Calculations on the (010) facet of monoclinic Ag₂HgGeTeS₃ (space group Cm) with RPBE (remark: relaxed again to a volume 12% larger than its try's) yield an E_ads(H) from RPBE of 0.44 eV.
With r²SCAN, we obtain for monoclinic Ti₄As₂O₁₁ (space group C2/c) a shear modulus of elasticity of 55 GPa and an E-modulus of 140 GPa.
As measured, SnO (P4/nmm) has a smallest direct gap of 2.27 eV and a density of 6.446 g/cm³ (tetragonal, 273 K). With HSE06, we obtain for alpha-SnO (space group P4/nmm) a calculated lowest direct bandgap of 2.69 eV and a density of 6.17 g cm⁻³.
With r²SCAN, we obtain for Sc5WRu6 (space group Cmmm) a mean atomic volume of 16 A^3/atom.
With r²SCAN, we obtain for trigonal Ir₂Pt (space group P-3m1) a density of 22.02 g cm⁻³, an energy relative to the most stable decomposition products of 47 meV atom⁻¹, an atomisation energy per atom of 6.60 eV atom⁻¹ and a density of states at the Fermi energy of 1.11 per eV per atom.
Calculations on Ni2Zn13 (space group P-1) with r²SCAN yield a density of 7.79 g cm⁻³, an energy relative to the most stable decomposition products of 64 meV atom⁻¹, an atomisation energy per atom of 1.96 eV atom⁻¹ and a density of states at the Fermi energy of 0.26 per eV per atom.
Calculations on La23FeAl72 (space group P-6m2) with r²SCAN (remark: the magnetic order is undecided) yield a net magnetic moment μ of 0.0 μB per atom.
With r²SCAN, we obtain for tetragonal Rb₂ZnGeSe₄ (space group I-42m) a density of 4.55 g cm⁻³, an energy relative to the most stable decomposition products of 24 meV atom⁻¹ and an atomisation energy per atom of 3.08 eV atom⁻¹.